DFT results

BiNi₆V [P4/mmm] (-3% biaxial strain in the (001) plane, other dimensions held) was studied in SevenNet-0 (machine-learned potential), where its elastic strain energy equals 28.76 meV per atom and its average in-plane normal stress (+ tensile, − compressive) equals -13.69 GPa.